Simulation summary

[r2SCAN+rVV10] Pd3Se2 [R32]: rigidity modulus = 33 GPa, Young's modulus = 91 GPa
[r²SCAN] Y6Co2Zn [Immm]: rigidity modulus = 28 GPa, Young's modulus = 71 GPa
[r2SCAN+D4] silicon disulfide [P21/c]: rigidity modulus = 11 GPa, Young's modulus = 26 GPa
[r2SCAN+rVV10] BaCaSi2N4 [P21/c]: rigidity modulus = 44 GPa, Young's modulus = 118 GPa
[r2SCAN+rVV10] BaSr2CuSbTe2 [P63/mmc]: rigidity modulus = 27 GPa, Young's modulus = 67 GPa
[r²SCAN] ZrTa8Ni18 [I4/mmm]: rigidity modulus = 84 GPa, Young's modulus = 225 GPa
[r2SCAN+rVV10] Ta2PdTe4 [P-3m1]: rigidity modulus = 26 GPa, Young's modulus = 66 GPa
[r²SCAN] Rb2Mg7Mo12O32 [R-3m]: rigidity modulus = 65 GPa, Young's modulus = 168 GPa
[GGA-PBEsol] Sc8C5F3 [P-4m2]: rigidity modulus = 101 GPa, Young's modulus = 242 GPa
[r²SCAN] GaSi4H3Se [P21/m]: rigidity modulus = 13 GPa, Young's modulus = 31 GPa
[r2SCAN+rVV10] NaLiTiCl6 [R-3]: rigidity modulus = 12 GPa, Young's modulus = 30 GPa
[r²SCAN] Mg12O11 [P4/mmm]: rigidity modulus = 118 GPa, Young's modulus = 279 GPa
[r²SCAN] CsHf3N4 [R-3m]: rigidity modulus = 92 GPa, Young's modulus = 231 GPa
[r2SCAN+rVV10] Na3Zn4InF12 [R3]: rigidity modulus = 31 GPa, Young's modulus = 83 GPa
[r²SCAN] CsNaGeSi5As6 [P21/m]: rigidity modulus = 18 GPa, Young's modulus = 45 GPa
[r²SCAN] Zr2Ta2C3 [R-3m]: rigidity modulus = 170 GPa, Young's modulus = 413 GPa